formula & space group & case & functional & remark & result \\
\hline
orthorhombic InGaAsSb & I2₁2₁2₁ & - & HSE & - & calculated width of the largest electronic gap close to EF 0.469 eV; calculated energy gap between occupied and unoccupied states 0.469 eV \\
In2Al5P2As5 & R3m & S substituting for P (next to 1 Al and 3 In), 12.5% S & DFT-LDA & - & calculated width of the largest electronic gap close to EF 0.498 eV; calculated energy gap between occupied and unoccupied states 0.000 eV \\
GdNiSb & F-43m & Hf substituting for Gd, 1 in 8 & HSE & doubtful: the k-mesh, or the interpolation on it, may be too coarse & total spin moment per cell 50 μ_B \\
monoclinic In₆NSb₃As₂ & Cm & - & AM05 & - & mean density of states in a window of roughly ±0.4 eV centred on EF 0.138 states/eV per atom \\
hexagonal CaHf₃N₄ & P6₃/mmc & neutral missing calcium atom, periodic cell with 48 atoms & GGA-PBEsol & - & mean density of states in a window of roughly ±0.4 eV centred on EF 0.211 states/eV per atom \\
hexagonal MnCuGa & P6₃/mmc & (10-10) surface, 10.6 Å thick & r²SCAN & - & surface energy 1.70 J/m² \\
A15 W₃Si & - & - & r²SCAN & - & mean density of states in a window of roughly ±0.4 eV centred on EF 0.412 states/eV per atom \\
HfZr4C5 & I4/mmm & (110) surface, 9.3 Å film & GGA-PBEsol & - & surface energy 1.87 J/m² \\
tetragonal NaBTiO₄ & I-4 & - & HSE & - & calculated direct gap Eg,dir 6.031 eV \\
monoclinic Ga₂Te₅ & C2/m & neutral missing tellurium atom (4-fold site), periodic cell with 35 atoms & r²SCAN+D3(BJ) & - & average nearest-neighbor outward relaxation at the defect site -0.241 Å; greatest distance moved by any host atom 0.246 Å \\
orthorhombic GaAl₂PAs₂ & Immm & (001) surface, 5.7 Å thick & PET-OMAD-S (machine-learned potential) & - & surface energy 0.88 J/m² \\
triclinic Ge₃PO₄F₃ & P1 & - & HISS & - & calculated width of the largest electronic gap close to EF 5.869 eV; calculated energy gap between occupied and unoccupied states 5.869 eV; arithmetic mean of the Voigt and Reuss shear moduli 8.39 GPa; E_VRH 19.72 GPa; Poisson's ratio νH in the Hill approximation 0.175 \\
tetragonal Ba₂LaTi₂O₇ & I4/mmm & neutral interstitial carbon atom, periodic cell with 24 atoms & MVS & - & mean density of states in a window of roughly ±0.4 eV centred on EF 0.141 states/eV per atom \\
monoclinic SrMg₅S₆ & C2/m & - & r²SCAN & - & E_form -1.75 eV per atom \\
Hf4O2N3 & Cm & - & MACE-MPA-0 (machine-learned potential) & - & polycrystalline shear wave velocity 2.783 km s⁻¹; elastic-constant Debye temperature TD 396.3 K \\
trigonal HfZrCSb & P-3m1 & - & MACE-MPA-0 (machine-learned potential) & - & cell volume per atom 17.6 Å^3/atom \\
monoclinic ZrPtSe₄ & C2/m & 2D form, 1L nanosheet & HSE06+D3 & - & E_vac − E_CBM 4.43 eV \\
triclinic ScSe₂ & P-1 & - & HSE06+D3 & - & cell volume per atom 25.5 Å^3/atom \\
tetragonal CsCuF₃ & P4/mbm & (100) surface, 6.4 Å thick & PBEsol+SOC & - & mean density of states in a window of roughly ±0.2 eV centred on EF 0.232 states/eV per atom; largest local magnetic moment (spin contribution) 0.128 μ_B; largest absolute orbital contribution to an atom's magnetic moment 0.012 μ_B \\
orthorhombic Ga₅Al₂As₇ & Imm2 & neutral missing gallium atom (site 1 of 3), periodic cell with 28 atoms & DFT-LDA & doubtful & total spin moment per cell 0.098 μ_B; largest local magnetic moment (spin contribution) 0.014 μ_B \\
tetragonal TiNbPdZn & P4mm & neutral missing zinc atom, periodic cell with 32 atoms & r²SCAN & - & average nearest-neighbor outward relaxation at the defect site -0.014 Å; greatest distance moved by any host atom 0.028 Å \\
BaScAuSe3 & P21/m & - & r²SCAN & - & effective mass of electrons 0.29 m_0 \\
orthorhombic Fe₃B & Pnma & (010) surface, 9.8 Å thick & DFT-LDA & - & mean density of states in a window of roughly ±0.2 eV centred on EF 0.999 states/eV per atom; spin polarization around the Fermi energy -8.10 %; largest local magnetic moment (spin contribution) 2.428 μ_B \\
monoclinic ZrNi₂Si₃ & C2/m & antimony-for-silicon substitution (5-fold site), 1 out of 24 & r²SCAN & - & energy of substitution 1.35 eV \\
rhombohedral LaCuO₃ & R-3c & tin-for-copper substitution, 1 out of 8 & r²SCAN & - & mean density of states in a window of roughly ±0.4 eV centred on EF 0.266 states/eV per atom \\
trigonal In₂GaAlAs₄ & P3m1 & neutral indium-on-gallium antisite defect, vs. pure elements, 32 atoms/cell & MACE-MPA-0 (machine-learned potential) & - & E_f 0.18 eV \\
RhNiZn2 & Fm-3m & neutral Zn vacancy, 32-atom cell, from the pure elements & OFR2 & doubtful: it includes the strain energy of another functional's geometry & E_f 2.65 eV \\
Na2YbCdSb2 & Pmc21 & Ag substituting for Cd, 1 in 4 & HSE & 4f levels left out & calculated width of the largest electronic gap close to EF 0.845 eV; calculated energy gap between occupied and unoccupied states 0.000 eV \\
hexagonal Cu₁₂Al₃Sn & P-6m2 & - & GGA-PBEsol & - & cell volume per atom 12.6 Å^3/atom \\
triclinic RbSe₃ & P-1 & - & HSEsol & - & calculated VBM–CBM gap 1.87 eV \\
TaNi2Te3 & P21/m & sheet, 2 layers & r²SCAN+D3(BJ) & - & work function 4.64 eV \\
Zr2TiN & Immm & (100) surface, 9.9 Å film & r²SCAN & - & surface energy 2.35 J/m² \\